DFT results

Calculations on TaMoSi2C4 [P3m1] with PET-OMat-S (machine-learned potential) (remark: without LO-TO splitting) yield a highest Γ-point phonon frequency of 787 1/cm.
Calculations on BaNiGa3 [I4mm] with GGA-PBEsol (remark: without LO-TO splitting) yield a highest Γ-point phonon frequency of 196 1/cm.
Calculations on YVN2 [P63/mmc] with MACE-MPA-0 (machine-learned potential) (remark: without LO-TO splitting) yield a highest Γ-point phonon frequency of 555 1/cm.
Calculations on CaZn2GaSi [I-4m2] with PET-OMat-S (machine-learned potential) (remark: without LO-TO splitting) yield a highest Γ-point phonon frequency of 224 1/cm.